Within r2SCAN+rVV10, GaNb$_{2}$Te$_{4}$ [P2$_{1}$/c] is found to have a NN Ga–Te separation of 2.76 Å and a NN Nb–Te separation of 2.81 Å.